Simulation summary

InGa4P4Sb [No. 160] / PET-MAD-S 1.6 (machine-learned potential) / bulk modulus: 68 GPa
MgCeCo2P2 [No. 164] / PBEsol / bulk modulus: 140 GPa
MgPtAgIn [No. 216] / PBEsol / bulk modulus: 118 GPa
Fe3PtPd2 [No. 65] / MACE-MPA-0 (machine-learned potential) / bulk modulus: 180 GPa